Simulation summary

Crystal  Space group  Theory  Result
Y8Ge3PSe3  R-3m  r²SCAN+rVV10  V_zz(Ge) 1.92 ×10²¹ V/m²; Ge quadrupolar asymmetry parameter η_Q 0.06; absolute value of the nuclear quadrupole coupling constant of germanium 9.09 MHz; highest Ge NQR frequency 1.51 MHz; V_zz(P) 0.72 ×10²¹ V/m²; P quadrupolar asymmetry parameter η_Q 0.00
Ca5TeSe4  I4/m  r²SCAN+rVV10  electron effective mass for density of states calculations 0.92 mₑ; electron effective density of states (Nc) at 300 K 2.2e+19 cm^-3; energy offset of the second conduction band from the first 0.54 eV; m_h* 0.73 mₑ; valence band DOS mass 1.2 mₑ; effective density of states at the valence band edge at 300 K 3.4e+19 cm^-3
Sc3TaCo4  Pmmm  DFT-r2SCAN  reflectivity at 450 nm 52 %; reflectivity at 550 nm 49 %; reflectivity at 633 nm 45 %; reflectivity at 650 nm 45 %
SnMgCa3  Cmcm  DFT-r2SCAN  volume-normalized absorption cross section of a small nanosphere in water (400–700 nm) 23 μm²/μm³; volume-normalized absorption cross section of a small nanosphere in water (700–1350 nm) 5.9 μm²/μm³